formula & space group & theory & total magnetic moment per atom [μ_B/atom] \\
\hline
YAgTe2 & P-421m & r²SCAN & 0.00 \\